First-principles data

YGaO3 (C2/c) was studied in DFT (r2SCAN), where its volume equals 13.3 Å³ per atom.

tetragonal Sn3Nb5 (I4/mcm) was studied in DFT (r2SCAN), where its bulk modulus equals 159 GPa.

monoclinic HfPd2O5 (C2/c) was studied in the learned potential PET-MAD, at its own relaxed structure and not DFT's, where its volume in a learned potential, at its own relaxed structure equals 12.20 Å³ per atom, its formation energy in a learned potential, at its own relaxed structures equals -1.517 eV per atom and its energy above rivals in a learned potential, at its own relaxed structures equals 220 meV per atom.

triclinic ZnAgCoMoVSi (P-1) was studied in DFT (r2SCAN), where its energy above competing phases equals 103 meV/atom.

Within DFT (r2SCAN), orthorhombic Au3Ag2Ra (Cmmm) (treated as non-magnetic) is found to have a volume of 23.0 Å³ per atom.

Within DFT (r2SCAN), Ga2MoO5 (C2/m) is found to have a volume of 11.9 Å³ per atom.

orthorhombic PaCsSe3 (Pnma) was studied in HSEsol, where its volume equals 34.1 Å³ per atom.

monoclinic TaCu4O4 (P2/c) was studied in DFT (r2SCAN), where its formation energy equals -1.40 eV per atom.